MgZnPb6S8 (space group P-1) / DFT (PBEsol) / Zn–neighbour distance averaged over the 6 closest atoms: 2.629 angstrom
Pb8Mg2TeS5Se4 (space group Amm2) / PET-OMat-S (machine-learned potential) (remark: doubtful: the cell and its end members may not have kept one structure) / ΔE_mix vs. I4mm Pb4MgS3Se2 and I4mm Pb4MgTe3Se2: 19.36 meV/atom